DFT results

Within r2SCAN+rVV10, tetragonal CuIn3P2Te2 (space group P-4m2, No. 115) is found to have a Cu root mean square displacement (1D RMSD) at 298 K of 0.135 Å, an In root mean square displacement (1D RMSD) at 298 K of 0.111 Å, a P root mean square displacement (1D RMSD) at 298 K of 0.104 Å and a Te root mean square displacement (1D RMSD) at 298 K of 0.109 Å. triclinic GaS2 (space group P-1, No. 2) was studied in r2SCAN+rVV10, where its Ga root mean square displacement (1D RMSD) at 298 K equals 0.117 Å and its S root mean square displacement (1D RMSD) at 298 K equals 0.123 Å. Within r2SCAN+U, rhombohedral SrBiFeTiO6 (space group R3, No. 146) is found to have a Sr root mean square displacement (1D RMSD) at 298 K of 0.085 Å, a Bi root mean square displacement (1D RMSD) at 298 K of 0.082 Å, a Fe root mean square displacement (1D RMSD) at 298 K of 0.069 Å, a Ti root mean square displacement (1D RMSD) at 298 K of 0.065 Å and an O root mean square displacement (1D RMSD) at 298 K of 0.087 Å. Within r2SCAN+rVV10, trigonal HgCdS2 (space group P3m1, No. 156) is found to have a Hg root mean square displacement (1D RMSD) at 298 K of 0.190 Å, a Cd root mean square displacement (1D RMSD) at 298 K of 0.145 Å and a S root mean square displacement (1D RMSD) at 298 K of 0.136 Å. trigonal SrRuIrO6 (space group P312, No. 149) was studied in r2SCAN, where its Sr root mean square displacement (1D RMSD) at 298 K equals 0.093 Å, its Ru root mean square displacement (1D RMSD) at 298 K equals 0.072 Å, its Ir root mean square displacement (1D RMSD) at 298 K equals 0.071 Å and its O root mean square displacement (1D RMSD) at 298 K equals 0.095 Å. cubic MgMo2O4 (space group Fd-3m, No. 227) was studied in r2SCAN+U, where its Mg root mean square displacement (1D RMSD) at 298 K equals 0.075 Å, its Mo root mean square displacement (1D RMSD) at 298 K equals 0.065 Å and its O root mean square displacement (1D RMSD) at 298 K equals 0.077 Å. rhombohedral CdZnTe2 (space group R3m, No. 160) was studied in r2SCAN+rVV10, where its Cd root mean square displacement (1D RMSD) at 298 K equals 0.155 Å, its Zn root mean square displacement (1D RMSD) at 298 K equals 0.138 Å and its Te root mean square displacement (1D RMSD) at 298 K equals 0.128 Å. Ag2Ga2TeS3 (space group C2) was studied in r2SCAN, where its Ag root mean square displacement (1D RMSD) at 298 K equals 0.176 Å, its Ga root mean square displacement (1D RMSD) at 298 K equals 0.109 Å, its Te root mean square displacement (1D RMSD) at 298 K equals 0.122 Å and its S root mean square displacement (1D RMSD) at 298 K equals 0.115 Å.